| Formula | Case | Theory | Remark | Result |
|---|---|---|---|---|
| the reaction RuO(OH)* + H* → RuO* + H2O* on Ru/Si-terminated CsCl-type RuSi(110) | - | optB88-vdW//rev-vdW-DF2 | the same calculation in rev-vdW-DF2 missed its lab check; the saddle is only one stage's, and another may be higher; the barrier may be too low, as DFT didn't follow the whole path; DFT didn't follow the whole path | activation barrier from the separately adsorbed reactants 1.14 eV |
| wurtzite AlN with Mg on 16.7% of the cation sites and Hf on 16.7% of the cation sites | (0001) film at +2% biaxial strain, one quasi-random Al32Mg8Hf8N48 cell | r2SCAN meta-GGA | the same calculation in r2SCAN+rVV10 missed its lab check | optical permittivity perpendicular to c 4.78; optical permittivity along c 5.04 |
| a-InGaZnO$_{4}$ (cooling rate 270 K/ps) | O atom (bonded to 1 In and 2 Ga; 3.32 Å from the defect) at an O vacancy (charge +2; the missing O was bonded to 3 In; nearest metals In at 2.3 Å, In at 2.5 Å, In at 2.7 Å, In at 3.2 Å and Ga at 3.5 Å) | HSE06 on r2SCAN geometries | such values missed their lab check; a learned potential made the glass | quadrupole coupling C_Q of ¹⁷O 6.95 MHz |
| one added water molecule (whole or as two hydroxyls) in amorphous In-Zn oxide (In:Zn = 5:1) | at a site beside a void where it rests at charge 0 as two hydroxyls, with O bonded to Zn at 2.00 Å, In at 2.27 Å, In at 2.28 Å, and O bonded to Zn at 2.10 Å, In at 2.20 Å, In at 2.22 Å | HISS | a learned potential made the glass; not checked against measurements, and a related check on crystals missed; one site in one model | energy as two hydroxyls less that as the whole molecule -1.05 eV |
| Si(100)-p(2×2) (clean, buckled dimers) | C atom (in C2F3O2; bonded to 2 O and C, and to Si of the surface) of reacted CF3COOH (split into C2F3O2 (on Si) and H (on Si)), coverage 0.85 per nm² | r2SCAN+rVV10 | other products may be lower | shortest bond length C-O 1.41 Å; longest bond length C-O 1.43 Å; bond length C-C 1.52 Å; bond length C-Si (to the surface) 2.02 Å; height above the adsorbate-free surface's top heavy atom 1.2 Å |
| single Ge_Mo defect on a site 4.0 Å under the stepped (321) surface of Mo | - | r2SCAN+rVV10 on rescaled rev-vdW-DF2 geometries | the same calculation in rev-vdW-DF2 missed its lab check on pure metals | substitution energy (Ge taken from solid Ge, Mo returned to solid Mo) 0.07 eV |
| dissociative electron capture by gaseous SiH(OSiH$_{3}$) to give Si(OSiH$_{3}$) + H⁻ | - | B2GP-PLYP-D3(BJ)//ωB97X-D3(BJ) | not checked against measurements | thermochemical threshold energy at 0 K 2.54 eV |
| a-Ga-Zn-O (cation ratio Ga:Zn = 2:1) | O atom (neighbours Ga at 1.85 Å (which has 3 O), Ga at 1.86 Å (4 O), Zn at 1.90 Å (4 O); 2.89 Å from the defect) at an O vacancy (charge +1; the missing O was bonded to 2 Ga and 1 Zn; nearest metals Ga at 1.6 Å, Zn at 2.0 Å, Ga at 2.5 Å, Zn at 2.9 Å and Ga at 3.1 Å) | HSE06 on r2SCAN geometries | not checked against measurements; a learned potential made the glass; this form is never the stable one in HSE06 | isotropic ¹⁷O hyperfine coupling -42.0 MHz; principal ¹⁷O hyperfine value (smallest in size) -32.7 MHz; principal ¹⁷O hyperfine value (middle in size) -33.2 MHz; principal ¹⁷O hyperfine value (largest in size) -60.2 MHz |
| the gas-phase reaction InMe(NH2)2 → In(NH2)2 + Me | - | a collision-limit estimate on CCSD(T)//PBE0-D3(BJ) | not checked against measurements | log10 of an upper bound on the high-pressure rate constant in s⁻¹ (200 °C) -11.9; log10 of an upper bound on the high-pressure rate constant in s⁻¹ (300 °C) -6.7; log10 of an upper bound on the high-pressure rate constant in s⁻¹ (400 °C) -3.1 |
| amorphous In-Ga-Zn oxide (In:Ga:Zn = 2:1:1) | Ga atom (bonded to 4 O at 1.79 to 1.90 Å), defect-free, quenched sample 7 | HSE06 on r2SCAN geometries | such values missed their lab check; a learned potential made the glass | quadrupole coupling C_Q of ⁷¹Ga -16.7 MHz |
| α-cristobalite SiO$_{2}$(101) slab with single (Q3) silanols at a coverage of 4.9 nm⁻² | C atom (in a molecule with no bond to the surface; bonded to H, O and C) of intact adsorbed butanal, coverage 0.61 per nm² | r2SCAN+rVV10 | at best metastable, as a reacted form is lower | bond length C-H 1.10 Å; bond length C-O 1.22 Å; bond length C-C 1.49 Å; height above the adsorbate-free surface's top heavy atom 1.6 Å |
| borosilicate glass with an atomic ratio B:Si = 4:15 (modeled as Si$_{30}$B$_{8}$O$_{72}$) | reaction B-O + NH3 → B-NH2 + H-O of one molecule with one B-O bond, at one 1.36 Å bond picked for a low transition state, with the attacked B bonded to 3 O, and the leaving O to 1 B and 1 Si at an angle of 141° to the bond | r2SCAN on r2SCAN+rVV10 geometries | not checked against measurements; the glass is a bond-switching model | energy of the molecule beside the bond before it reacts (relative to the free gas and the empty glass) -0.83 eV |
| gaseous ZrCl(OH)3 | name: chlorotrihydroxozirconium | r2SCAN-D4//ωB97X-D3(BJ) | not checked against measurements; the ion is at best metastable | anion vertical detachment energy 1.45 eV |
| β-Si$_{3}$N$_{4}$(0001) with 6.0 NH$_{2}$/nm² and 6.0 NH/nm² | band of the rock of CH3 bonded to N (the highest in wavenumber of 3 such; 3 modes per cell) at the reacting site after the step N-H* + Hf(NMe2)4 → N-Hf(NMe2)3* + HNMe2, 1.5 nm² cell | r2SCAN+rVV10 | such values missed their lab check in r2SCAN+rVV10; the product may have lower forms | harmonic wavenumber of the band's lowest mode 1251 cm-1; harmonic wavenumber of the band's highest mode 1267 cm-1; harmonic wavenumber (as seen by a field normal to the surface) 1265 cm-1; harmonic wavenumber (as seen by a field parallel to the surface) 1258 cm-1 |
| dissociation of adsorbed BBB into B2* and B* on Si-terminated CoSi$_{2}$(111) | - | optB88-vdW//rev-vdW-DF2 | the same calculation in rev-vdW-DF2 missed its lab check; a pose that displaces a surface atom is lower; the saddle has no imaginary mode on a rigid slab; the surface itself rearranges; a lower path, on which other bonds change too, may exist | activation barrier from the adsorbed reactant 0.81 eV |
| AlH$_{2}$ adsorbed on the (100) facet of RuAl with Al as the terminating layer | - | r2SCAN+rVV10//rev-vdW-DF2 | the same calculation in rev-vdW-DF2 missed its lab check | formation energy (against Al(s) and H2(g)) -0.37 eV |